Calculated properties

[PBEsol on HSE06 geometries] sinoite (Si₂N₂O), Si vacancy defect, charge +1, spin 1/2, about C1 symmetry, nucleus: N with 2 N at 1.29 to 1.31 Å, part of the defect, 2.8 Å from the atom with the most spin (remark: the state is in doubt): isotropic ¹⁴N hyperfine coupling a = 0.40 MHz, axial ¹⁴N hyperfine coupling b (A∥ = a + 2b) = 0.20 MHz, quadrupole coupling eQVzz/h of ¹⁴N = -5.99 MHz, net spin on the atom (in its Voronoi cell) = 0.002 electrons
[r2SCAN-D4/SMD//B3LYP-D4] oxidation of the Ge–S bond in the GeS₂ cluster model GeH₂(OH)-SGeH₃ by Br₂ in aqueous solution, 3 extra explicit H2O, [etchant] = 1 M, multistep oxidation, not the lowest path found (remark: this method missed its lab check; rough, as a constrained structure stands in for a saddle; the vibrations don't confirm a saddle): Gibbs energy barrier at 25 °C (largest rise from the reactants or any minimum reached first) = 32.7 kJ/mol
[HSE06//r2SCAN+rVV10] amorphous InGaZnO₄ with 3.4 oxygen atoms per nm² of its clean surface exchanged for chlorine at 2 Cl per O, removal of one surface atom as ZnCl2(g), 1.16 nm² surface cell (remark: not checked against measurements; a rebuilt layer, which a real surface needn't reach; an upper bound; one patch of a glass that a learned potential made): removal energy (at the easiest site found, with any ligands taken from the surface) = 1.80 eV
[HSE06-D3(BJ)//r2SCAN+rVV10] Si(001)-2x1:Cl, reaction PH3(g) + Cl* → PH2* + HCl(g) (exchange with a surface group; the two bonds swap partners) at a surface Si atom, 2.36 nm² surface cell (remark: not checked against measurements): adsorption energy before reaction (negative if bound) = -0.17 eV, reaction energy (from the separated reactants to the separated products) = 0.34 eV, reaction energy (from the separated reactants to the adsorbed products, before desorption) = 0.59 eV
[r2SCAN+rVV10] Cs adatom on suspended graphene with a 5-7 tilt grain boundary (misorientation angle 21.8°), initial adsorption site, periodic layer of 96 atoms per supercell: work function (on the atom's side) = 3.13 eV
[HSE] N on O's site in amorphous In-Ga-Zn oxide (In:Ga:Zn = 3:1:2), at an O site originally bonded to Ga at 1.85 Å, Zn at 2.02 Å, Zn at 2.05 Å, In at 2.11 Å, Fermi level at the conduction band minimum, against ½N2 and ½O2 (remark: a learned potential made the glass; not checked against measurements, and a related check on crystals missed; one site in one model): formation energy (charge -1) = 4.16 eV
[r2SCAN+rVV10] Mo (110), bare, reaction Ru(EtCp)2 → C14H17Ru* + H* (by C-H scission; Ru(EtCp)2 = bis(ethylcyclopentadienyl)ruthenium) at a full inhibitor layer of butanal (bound by butanal → C4H7O* + ½ H2; 5.9 per nm²), less one molecule per cell,, 1.54 nm² supercell: reacting C-H distance at the transition state = 1.66 Å, reacting H-Mo distance at the transition state = 2.14 Å, reacting C-Mo distance at the transition state = 2.35 Å
[B3LYP-D4/C-PCM] fourth transition state in the aqueous cleavage of the Si-O bond of SiF3-OSi(OSiH3)3 (a cluster model of SiO2) by water, 3 further explicit waters, in pure water, associative path; at this point: Si-O breaks: Si-O distance (bond to the leaving group) = 2.199 Å, magnitude of the imaginary frequency = 125 cm-1